Calculated properties

1. WNiSi(001) slab (Pnma, orthorhombic), 13.9 Å film: BEEF-vdW work function 4.71 eV
2. Sr2ScRuO6 (C2/m, monoclinic), neutral interstitial O (O_i), 30-atom cell, from the pure elements: DFT-PBEsol (remark: not the ground state) formation energy 1.35 eV
3. CrRh3 (Pm-3m), (111) surface, 8.6 Å film: DFT-r2SCAN surface energy 2.18 J/m²
4. BaScAu(100) slab (P4/nmm, tetragonal), 7.2 Å film: DFT-HSE06 calculated band gap 0.00 eV
5. MgGd3O (R-3m), Cu substituting for Mg, 1 in 6: DFT-r2SCAN density of states within about 0.4 eV of the Fermi level 0.771 states/eV per atom, spin polarisation near the Fermi level 0.28 %, net spin moment of the cell 0.192 μB, largest spin moment on one atom 7.135 μB
6. Al3GaBP5 (Cm): MACE-MPA-0 (machine-learned potential) volume 18.9 Å³ per atom
7. ordered Cs0.5K0.5ZnAs(11-20) slab (P-3m1, trigonal), 10.5 Å film: HSE12 ionization energy 4.02 eV
8. ScInAl(11-20) slab (P-6m2, hexagonal), 9.3 Å film: DFT-r2SCAN surface energy 0.96 J/m²
9. BaSr2Cu (R3m, rhombohedral), La atom occupying a Sr lattice site (La_Sr) (site 2 of 2), 1 in 14: r2SCAN+SOC density of states within about 0.4 eV of the Fermi level 1.044 states/eV per atom
10. corundum-type V2O3 (R-3c), (10-11) surface, 7.9 Å film: TM magnetic moment 0.59 μB per atom
11. PtPd3Se8 (C2/m, monoclinic), nanosheet, 1 layer: HSE06+D3(BJ) calculated smallest direct gap 1.623 eV
12. ordered Mg0.25Cd0.25Zn0.5Te (R3m, rhombohedral): DFT-PBEsol (remark: without LO-TO splitting) highest zone-center phonon 274 cm⁻¹
13. CaZnAs(010) slab (C2/m, monoclinic), 8.4 Å film: HSE12s calculated smallest direct gap 1.126 eV
14. SrAg8Ga4 (P-1, triclinic): DFT-PBEsol density of states within about 0.4 eV of the Fermi level 0.303 states/eV per atom
15. Sc4Au2AgGa (R-3m, rhombohedral): TM density of states within about 0.4 eV of the Fermi level 0.845 states/eV per atom
16. Sr2RhCoSi2 (P-4m2, tetragonal), neutral Sr monovacancy (V_Sr), 24-atom cell, from the pure elements: vdW-DF (remark: doubtful: it includes the strain energy of another functional's geometry) formation energy 2.51 eV
17. Hf2Ni4ZnGa (P-3m1): r2SCAN+rVV10 volume 13.9 Å³ per atom
18. V2Sn (I4/mmm), (110) surface, 9.1 Å film: DFT-HSE06 work function 4.42 eV
19. NbTi2C3 (P-3m1), (10-10) surface, 8.0 Å film: DFT-r2SCAN density of states within about 0.2 eV of the Fermi level 0.271 states/eV per atom
20. Ta2Pd9Te (P4/mmm, tetragonal), neutral Pd on the Ta site (Pd_Ta), 24-atom cell: MS-B86bl (remark: doubtful) density of states within about 0.4 eV of the Fermi level 0.505 states/eV per atom
21. Sc5Ru4Au (P4/mmm, tetragonal): DFT-r2SCAN calculated band gap 0.00 eV
22. TiCu2(10-10) slab (P6/mmm, hexagonal), 7.3 Å film: optB86b-vdW work function 4.95 eV
23. Ba2LaTaO6 (R-3, rhombohedral), Zr atom occupying a La lattice site (Zr_La), 1 in 4: DFT-HSE06 (remark: doubtful) net spin moment of the cell 0.500 μB, largest spin moment on one atom 0.081 μB
24. CdAs4 (P21/c), Pb substituting for As (4-fold site), 1 in 24: DFT-PBEsol density of states within about 0.4 eV of the Fermi level 0.166 states/eV per atom